compound	symmetry	case	method	remark	result
hexagonal intermetallic Ti3Al	P63/mmc, hexagonal	Ti-site Fe, 1 out of 18	DFT-r2SCAN	-	energy of substitution 0.64 eV
monoclinic CaLaCuTe3 (calcium lanthanum copper telluride)	P21/m, monoclinic	(001) facet, 9.6-Å-thick slab	DFT-HSE06	-	nearest-neighbor distance averaged over all atoms 2.919 Å; slab thickness d between the centres of the outermost atoms 7.024 Å; shortest interatomic distance 2.681 Å
hexagonal Sc6PdSi2 (scandium palladium silicide)	P-62m, hexagonal	-	DFT-r2SCAN	-	near-Fermi-level density of states (DOS, window half-width ≈ 0.2 eV) 1.430 states/eV per atom
rhombohedral ordered Sn0.2Ge0.8S0.4Se0.6	R3m, rhombohedral	-	DFT-PBEsol	-	lowest optical-branch frequency at the BZ center (negative for an imaginary mode) 45.50 cm⁻¹
tetragonal intermetallic ScRuPtSn	I-4m2, tetragonal	(100) facet, 6.4-Å-thick slab	vdW-DF3-opt1	-	work function φ 4.25 eV
UNI	P4/nmm	sheet, 2 layers	rVV10+SOC	-	magnetic moment 0.57 μ_B/atom
orthorhombic Cu2ZnSiSe2Te2	Fmm2, orthorhombic	neutral Te antisite on the Si site, 32-atom cell, chemical potentials of the pure elements	DFT-PBEsol	-	formation energy E_f 1.72 eV
1T-HfTe2	P-3m1	Y substituting for Hf, 1 in 9	DFT-HSE06	doubtful	near-Fermi-level density of states (DOS, window half-width ≈ 0.4 eV) 0.146 states/eV per atom